CsK5Ru2O9 (space group Pnma, orthorhombic) by r2SCAN meta-GGA -> formation energy -1.52 eV per atom